First-principles data

Formula & Symmetry & Method & Average Bader volume per La atom [Å³] & Average Bader volume per Mn atom [Å³] & Average Bader volume per Se atom [Å³] \\
\hline
MnLa3Se6 & Cmc21 & r2SCAN+rVV10 & 22.1 & 14.9 & 35.0 \\